Calculated properties

| Crystal | Symmetry | Method | Result |
|---|---|---|---|
| Ca3Ni3Zn | #63 | DFT-r2SCAN | free-carrier plasma frequency 3.19 eV; root mean square (RMS) electron velocity on the Fermi surface 3.87 ×10⁵ m/s; resistivity–mean free path product (ρλ) 20.1 ×10⁻¹⁶ Ω m²; lowest Drude plasma frequency 3.01 eV; plasma frequency along the direction where it is highest 3.46 eV; resistivity–mean free path product along the best axis 17.9 ×10⁻¹⁶ Ω m² |
| Ba2BiCu4O8 | #65 | r2SCAN+U | calculated electronic band gap E_g with SOC included 0.00 eV |